DFT results

HfW<sub>4</sub>C<sub>5</sub> (space group P6<sub>3</sub>/mmc, No. 194), (0001) facet
functional: r²SCAN
work function Φ: 3.68 eV

LiZn<sub>2</sub>CoMn<sub>2</sub>O<sub>8</sub> (space group Cmc2<sub>1</sub>, No. 36)
functional: r²SCAN+U
crystallographic density D<sub>x</sub>: 5.33 g cm⁻³
formation energy ΔE<sub>cp</sub> relative to the most competing phases: 42 meV atom⁻¹

rock-salt ScN (space group Fm-3m, No. 225)
functional: AFQMC on cohesion (against r²SCAN)
AFQMC correction to the cohesive energy: -0.18 eV per atom

WSb<sub>2</sub>F (space group C2/m, No. 12)
functional: r²SCAN+rVV10
net magnetic moment μ: 0.01 μB/atom

LuTaRu<sub>4</sub>Sn<sub>2</sub> (space group I4<sub>1</sub>/amd, No. 141), (211) facet
functional: r²SCAN
surface formation energy: 2.31 J/m²

NbCo3P2 (space group Amm2)
functional: GGA-PBEsol
enthalpy of formation: -0.84 eV per atom

WFe<sub>2</sub>CoP<sub>2</sub> (space group Pmn2<sub>1</sub>, No. 31)
functional: r²SCAN, by a search for non-collinear orders
total magnetic moment allowing for noncollinear order: 4.80 μB per formula unit

MnFeHfN<sub>3</sub> (space group Pmn2<sub>1</sub>, No. 31)
functional: r²SCAN
enthalpy of formation: -0.88 eV per atom

Th<sub>5</sub>Ir<sub>2</sub>H<sub>8</sub>O<sub>6</sub> (space group I4/mmm, No. 139)
functional: r²SCAN+rVV10
volume: 11.6 Å3/atom

CoPd<sub>2</sub>ZrO<sub>6</sub> (space group P1, No. 1)
functional: r²SCAN+U
crystallographic density D<sub>x</sub>: 6.82 g cm⁻³
formation energy ΔE<sub>cp</sub> relative to the most competing phases: 68 meV atom⁻¹

SrCu<sub>2</sub>F<sub>6</sub> (space group Fmmm, No. 69)
functional: r²SCAN
crystallographic density D<sub>x</sub>: 4.51 g cm⁻³
formation energy ΔE<sub>cp</sub> relative to the most competing phases: 105 meV atom⁻¹
energy of cohesion: 4.19 eV per atom

Ga<sub>2</sub>O (space group P-1, No. 2)
functional: r²SCAN
volume: 16.5 Å3/atom

double perovskite Ba<sub>2</sub>MgMoO<sub>6</sub>
functional: r²SCAN
enthalpy of formation: -2.89 eV per atom

TiV<sub>2</sub>O<sub>4</sub> (space group Ama2, No. 40)
functional: r²SCAN+U
stabilisation energy of the lowest-energy order found (collinear or non-collinear) with respect to the candidate's own magnetic order: 0.0 meV per magnetic atom
noncollinear stabilization energy with the crystal structure held fixed: 2.5 meV per magnetic atom
energy gain of noncollinear order over the lowest collinear state: 0.0 meV per magnetic atom
stabilisation energy of non-coplanar magnetic order with respect to the lowest-energy planar or collinear order: 0.0 meV per magnetic atom
ΔE = E(FM) − E(lowest order, noncollinear included): 206 meV per magnetic atom
magnetisation with non-collinear order allowed: 0.00 T

MgCoN (space group Pnma)
functional: GGA-PBEsol
calculated E<sub>g</sub>: 0.00 eV

MgCrN<sub>2</sub> (space group R-3m, No. 166)
functional: r²SCAN
net magnetic moment μ: 0.50 μB/atom